DFT results

Formula	System	Functional	Remark	Result
polar o-phase (Pca21) HfO2 (001) film with 6 layers of metal ions and vacuum on both sides	polar axis c, with 1 HCl taken up on each face per 26 Å² cell, faces named by its polarization as cut	r2SCAN+rVV10	not checked against measurements; the film left that phase as it relaxed, and what it became depends on the search	effective CN in cation plane 1, counted from the surface toward which the polarization points 6.1; effective CN in cation plane 2, counted from the surface toward which the polarization points 6.6; effective CN in cation plane 3, counted from the surface toward which the polarization points 6.7; effective CN in cation plane 4, counted from the surface toward which the polarization points 6.7; effective CN in cation plane 5, counted from the surface toward which the polarization points 6.7; effective CN in cation plane 6, counted from the surface toward which the polarization points 5.5
polar o-phase (Pca21) ZrO2 (110) film with 8 layers of metal ions and vacuum on both sides	polar axis c, with 1 × (3 O replaced by 2 N) on each face per 37 Å² cell	r2SCAN+rVV10	not checked against measurements	ECoN in cation layer 1 from the surface (mean of both sides) 4.85; ECoN in cation layer 2 from the surface (mean of both sides) 6.1; ECoN in cation layer 3 from the surface (mean of both sides) 6.8; ECoN in cation layer 4 from the surface (mean of both sides) 6.5